{"compound": "GeBiSbTe₄", "space_group": "Cm", "method": "LDA", "remark": "doubtful", "average electron effective mass [m₀]": 0.17}
{"compound": "In₄PAsSb₂", "space_group": "P3m1", "system": "(11-20) surface plane, 11.0 Å thick layer", "method": "HISS+SOC", "calculated minimum direct band gap [eV]": 1.324}
{"compound": "intermetallic LaPdCd", "space_group": "P-62m", "system": "(10-10) surface plane, 13.2 Å thick layer", "method": "HSE06", "E_vac − E_F [eV]": 2.87}
{"compound": "intermetallic ZrCuAl", "space_group": "P31m", "system": "neutral Cu on the Al site, simulation box of 27 atoms", "method": "TM", "average DOS within approximately ±0.4 eV of the Fermi level [states/eV per atom]": 0.568}